Simulation summary

Within DFT-r2SCAN, a vacancy of Ta in amorphous Ta39Al14N47 (mean over sites) (remark: not checked against measurements; a learned potential made the glass; sites were chosen for an easy hop of the host's atom) is found to have a Ta–vacancy exchange barrier for a neighbouring Ta atom of 1.46 eV.

Within RPBE on r2SCAN geometries, a vacant Ta site in amorphous Ta50C25N25 (averaged over sites) (remark: not checked against measurements; a learned potential made the glass; sites were chosen for an easy hop of the host's atom) is found to have a Ta–vacancy exchange barrier for a neighbouring Ta atom of 1.25 eV.